r2SCAN+SOC gives Bi replacing Pb in Pb₃La₅S (space group P6₃/mcm, No. 193) (1 out of 12) (remark: doubtful: it includes the strain energy of another functional's geometry) a substitution energy of -0.52 eV.
rev-vdW-DF2 predicts that Sb substituting for Ir in LaIrSiN (space group P4/nmm) (1 in 8) (remark: doubtful: it includes the strain energy of another functional's geometry) has a substitution energy of 4.06 eV.
r²SCAN predicts that Li replacing Pd (site 3 of 4) in Pd₉Ti₂Ge (space group P4/mmm, No. 123) (1 out of 36) has a substitution energy of 0.49 eV.
r2SCAN+SOC gives Si substituting for C (site 2 of 3) in Zr7C3N4 (space group Cm) (1 in 9) (remark: doubtful: it includes the strain energy of another functional's geometry) a substitution energy of 3.59 eV.
r²SCAN gives Cr replacing Zr in cubic perovskite ZrBaO₃ (1 out of 8) (remark: doubtful) a substitution energy of 5.65 eV.
vdW-DF gives Pd replacing Cu in BiCuSr (space group P6₃/mmc, No. 194) (1 out of 8) (remark: doubtful: it includes the strain energy of another functional's geometry) a substitution energy of -0.68 eV.
PBEsol gives Fe replacing Ru in NiRuCa₂Ge₂ (space group P-4m2, No. 115) (1 out of 4) a substitution energy of 0.44 eV.
PBEsol gives P replacing C in Al₂Ta₃C (space group P4₁32, No. 213) (1 out of 4) (remark: doubtful) a substitution energy of 0.70 eV.
r²SCAN predicts that Si replacing Al (site 8 of 15) in Al₁₃Co₄ (space group Pnnm, No. 58) (1 out of 78) has a substitution energy of 0.59 eV.
PET-OMat-S (machine-learned potential) predicts that Fe substituting for Mn in τ-MnAl (space group P4/mmm) (1 in 16) has a substitution energy of 0.03 eV.
r2SCAN+rVV10 predicts that Zn replacing In in In₂Si₂O₇ (space group Fd-3m, No. 227) (1 out of 8) has a substitution energy of 1.95 eV.
r²SCAN gives Sb replacing Cd in CdCuAgSiS₄ (space group I-4, No. 82) (1 out of 4) a substitution energy of 2.61 eV.
PBEsol gives Ge replacing In in SnInBaH (space group P3m1, No. 156) (1 out of 9) (remark: doubtful) a substitution energy of 0.43 eV.
MACE-MPA-0 (machine-learned potential) gives Ca replacing Fe in Ir₃Fe (space group P4/mmm, No. 123) (1 out of 8) a substitution energy of 0.71 eV.
HSE06 gives S replacing P (site 4 of 6) in AlIn₆P₆As (space group P1, No. 1) (1 out of 12) (remark: doubtful) a substitution energy of 0.56 eV.
r2SCAN+rVV10 gives Co substituting for Zn in ZnAl2O4 spinel (space group Fd-3m) (1 in 4) a substitution energy of 1.26 eV.
PET-OMAD-S (machine-learned potential) predicts that Ag replacing Mg in GaAuMg₂Sr (space group I4mm, No. 107) (1 out of 10) has a substitution energy of 0.18 eV.
r²SCAN gives Pb substituting for Al (site 3 of 4) in ScHf3Al8 (space group P3m1) (1 in 24) a substitution energy of 1.98 eV.
SCAN+rVV10 gives Mg replacing Pd in PdTa (space group P4/nmm, No. 129) (1 out of 16) (remark: doubtful: it includes the strain energy of another functional's geometry) a substitution energy of 1.44 eV.
HSE06 predicts that In replacing Sb in PtZr₆Sb₂ (space group P31m, No. 157) (1 out of 12) has a substitution energy of 1.69 eV.
PET-MAD-S 1.6 (machine-learned potential) predicts that Sn replacing Mo in β-MoB₂ (1 out of 8) has a substitution energy of 5.53 eV.
r2SCAN+rVV10 gives Pt replacing Ti in AgTi₂ (space group I4/mmm, No. 139) (1 out of 18) a substitution energy of -0.93 eV.
MACE-MPA-0 (machine-learned potential) gives Cu replacing Pd in Pd₃Se₈ (space group R-3, No. 148) (1 out of 9) a substitution energy of 0.71 eV.
HSE06 gives Al substituting for Zn in ZnSb2 (space group P43212) (1 in 8) (remark: doubtful: it includes the strain energy of another functional's geometry) a substitution energy of 0.67 eV.
r²SCAN gives Ga replacing Ni in L12 SnNi₃ (space group Pm-3m, No. 221) (1 out of 24) a substitution energy of 0.07 eV.
SOGGA predicts that Re replacing Mn in MnCrV₃ (space group C2/c, No. 15) (1 out of 6) (remark: doubtful: it includes the strain energy of another functional's geometry) has a substitution energy of -0.04 eV.
BLYP gives Rb replacing Sr (10-fold site) in TiSr₃O₅ (space group I4/mcm, No. 140) (1 out of 12) (remark: doubtful: it includes the strain energy of another functional's geometry) a substitution energy of 3.32 eV.
PET-OMat-S (machine-learned potential) predicts that Ag substituting for Pd (13-fold site) in Pd3B (space group Pnma) (1 in 24) has a substitution energy of 0.65 eV.
MACE-MPA-0 (machine-learned potential) gives Sc replacing Y in Zn₃Au₄Y (space group R-3m, No. 166) (1 out of 4) a substitution energy of 0.41 eV.
r²SCAN gives Hf replacing La in AuLaS₂ (space group C2/m, No. 12) (1 out of 9) a substitution energy of 2.57 eV.
r2SCAN+SOC gives Sb replacing Te (site 3 of 5) in triclinic IrTe₂ (1 out of 30) (remark: doubtful: it includes the strain energy of another functional's geometry) a substitution energy of 0.24 eV.
PBEsol gives Al replacing Ge in Sc₄GeS₂ (space group P2₁/m, No. 11) (1 out of 4) a substitution energy of 1.36 eV.